| Crystal | System | Method | Remark | Activation barrier (from the adsorbed state) [eV] | Transition-state energy (relative to the separated reactants) [eV] | Reverse barrier (from the adsorbed products) [eV] |
|---|---|---|---|---|---|---|
| α-cristobalite SiO₂(101) surface with 4.9 single silanol groups/nm² | reaction O-Si(OH)(OEt)2* + H2O → O-Si(OH)2(OEt)* + EtOH (co-reactant's ligand exchange; following O-H* + Si(OEt)4 → O-Si(OEt)3* + EtOH and then O-Si(OEt)3* + H2O → O-Si(OH)(OEt)2* + EtOH; the grafted Si is bonded to one O of the surface), 1.63 nm² cell | HSE06-D3(BJ)//r2SCAN+rVV10 with a CCSD(T) cluster correction | r2SCAN+rVV10 missed its lab check on barriers; a higher saddle may lie on the way | 1.45 | 0.71 | 1.35 |